1. cubic NiAl(110)/cubic HoNiSb(110) junction: r2SCAN+rVV10 (remark: this method failed a lab check: work of separation) work of separation (WoS) 2.06 J m-2
2. rhombohedral Ba₂BiSbO₆(0001)/cubic Na₂S(111) junction: r2SCAN+rVV10 work of separation (WoS) 0.85 J m-2, minimum interfacial distance 2.23 Å, interfacial dipole -0.16 eV